At the r²SCAN + Landauer transport level, Mn at the Σ = 9 (221)[1-10] symmetric tilt grain boundary in fcc Rh (substitutional solute on the Rh site, 1.15 atoms nm⁻²) (remark: this method missed its lab check on pure metals' clean boundaries; what a magnetic solute adds depends strongly on the functional; may not be converged) shows a specific resistance of one spin channel alone (spin up) of 0.874 fΩ m² and a specific resistance of one spin channel alone (spin down) of 0.910 fΩ m².